Calculations on tetragonal In₄GeSb₂Po (I4̄2m) with r2SCAN+rVV10 yield a color coordinate L* of 69, a color coordinate a* of 1, a colour coordinate b* of 2 and a chroma in the CIE L*a*b* colour space of 3. Calculations on hexagonal intermetallic Mg₃Ag (P6₃cm) with r2SCAN meta-GGA yield a color coordinate L* of 91, a color coordinate a* of -1, a colour coordinate b* of -1 and a chroma in the CIE L*a*b* colour space of 2. Calculations on tetragonal intermetallic CrRuZn (I4mm) with r2SCAN meta-GGA yield a color coordinate L* of 81, a color coordinate a* of 0.00, a colour coordinate b* of 0.00 and a chroma in the CIE L*a*b* colour space of 1. Calculations on orthorhombic Zr₄IrN₂ (zirconium iridium nitride) (Cmcm) with r2SCAN meta-GGA yield a color coordinate L* of 76, a color coordinate a* of 2, a colour coordinate b* of 9 and a chroma in the CIE L*a*b* colour space of 9. With r2SCAN meta-GGA, we obtain for orthorhombic CaPd₂As (calcium palladium arsenide) (Pnma) a color coordinate L* of 72, a color coordinate a* of 5, a colour coordinate b* of -1 and a chroma in the CIE L*a*b* colour space of 5. Calculations on cubic Pd₅Cu₅B₂ (palladium copper boride) (F4̄3m) with r2SCAN meta-GGA yield a color coordinate L* of 81, a color coordinate a* of 2, a colour coordinate b* of 3 and a chroma in the CIE L*a*b* colour space of 4. With r2SCAN meta-GGA, we obtain for orthorhombic intermetallic Mg₃RhSn₂ (Immm) a color coordinate L* of 77, a color coordinate a* of 1, a colour coordinate b* of 7 and a chroma in the CIE L*a*b* colour space of 7. Calculations on hexagonal CeRu₃B₂ (cerium ruthenium boride) (P6/mmm) with r2SCAN meta-GGA yield a color coordinate L* of 80, a color coordinate a* of -4, a colour coordinate b* of 6 and a chroma in the CIE L*a*b* colour space of 7. With r2SCAN meta-GGA, we obtain for cubic intermetallic LiScAgIn (F4̄3m) a color coordinate L* of 74, a color coordinate a* of 2, a colour coordinate b* of 6 and a chroma in the CIE L*a*b* colour space of 7. Calculations on orthorhombic La₂ScNiIr₂Sn₃ (Amm2) with r2SCAN meta-GGA yield a color coordinate L* of 77, a color coordinate a* of 1, a colour coordinate b* of 1 and a chroma in the CIE L*a*b* colour space of 1. With r2SCAN meta-GGA, we obtain for Np2N3 (Ia-3) a color coordinate L* of 59, a color coordinate a* of 4, a colour coordinate b* of -3 and a chroma in the CIE L*a*b* colour space of 4. Calculations on monoclinic intermetallic La₃NiPd₂ (P2₁/m) with r2SCAN meta-GGA yield a color coordinate L* of 78, a color coordinate a* of 2, a colour coordinate b* of 6 and a chroma in the CIE L*a*b* colour space of 6. Calculations on hexagonal Y₂CuGa₂Ge (yttrium copper gallium germanide) (P6̄m2) with r2SCAN meta-GGA yield a color coordinate L* of 72, a color coordinate a* of 3, a colour coordinate b* of 7 and a chroma in the CIE L*a*b* colour space of 7. With r2SCAN+rVV10, we obtain for TlAuSe (Imma) a color coordinate L* of 71, a color coordinate a* of -1, a colour coordinate b* of -2 and a chroma in the CIE L*a*b* colour space of 2. Calculations on La2RhZn7 (P-4m2) with r2SCAN meta-GGA yield a color coordinate L* of 82, a color coordinate a* of 3, a colour coordinate b* of 3 and a chroma in the CIE L*a*b* colour space of 4. With r2SCAN meta-GGA, we obtain for tetragonal intermetallic Y₂Ir₄InSn₃ (P4̄m2) a color coordinate L* of 76, a color coordinate a* of -2, a colour coordinate b* of 4 and a chroma in the CIE L*a*b* colour space of 4. With r2SCAN meta-GGA, we obtain for MgNbRuIr (F-43m) a color coordinate L* of 78, a color coordinate a* of 5, a colour coordinate b* of -5 and a chroma in the CIE L*a*b* colour space of 8. Calculations on tetragonal Th₃AlC₃ (thorium aluminum carbide) (P4/mmm) with r2SCAN meta-GGA yield a color coordinate L* of 72, a color coordinate a* of 0.00, a colour coordinate b* of 2 and a chroma in the CIE L*a*b* colour space of 2. Calculations on tetragonal intermetallic Y₅Ru₂Bi (I4/mcm) with r2SCAN meta-GGA yield a color coordinate L* of 77, a color coordinate a* of 1, a colour coordinate b* of 3 and a chroma in the CIE L*a*b* colour space of 3. Calculations on CaY2Sb2 (P4/mbm) with r2SCAN+rVV10 yield a color coordinate L* of 68, a color coordinate a* of 2, a colour coordinate b* of 2 and a chroma in the CIE L*a*b* colour space of 3. Calculations on tetragonal intermetallic Hf₂Pd₉Pt (P4/mmm) with r2SCAN meta-GGA yield a color coordinate L* of 81, a color coordinate a* of -1, a colour coordinate b* of 1 and a chroma in the CIE L*a*b* colour space of 2. Calculations on Ba2Zn4Al3Sn (P-4m2) with r2SCAN meta-GGA yield a color coordinate L* of 79, a color coordinate a* of 4, a colour coordinate b* of -3 and a chroma in the CIE L*a*b* colour space of 5. With r2SCAN+rVV10, we obtain for monoclinic CaLaY₂Se₄ (calcium lanthanum yttrium selenide) (P2/m) a color coordinate L* of 59, a color coordinate a* of 11, a colour coordinate b* of 45 and a chroma in the CIE L*a*b* colour space of 47. Calculations on TcRh6Sn (P4/mmm) with r2SCAN meta-GGA yield a color coordinate L* of 88, a color coordinate a* of 1, a colour coordinate b* of 0.00 and a chroma in the CIE L*a*b* colour space of 1.